Within LDA, Mg3In (space group Fm-3m) (compare: structure) is found to have a computed Kohn–Sham gap in the local-density approximation (LDA) of 0.00 eV. Experiment gives Mg3In (AuCu3 type, Pm-3m) a band gap of 0 eV (a metal, no gap).
Within LDA, tetragonal LiGe (space group P4/mmm, #123) (compare: structure) is found to have a computed Kohn–Sham gap in the local-density approximation (LDA) of 0.00 eV.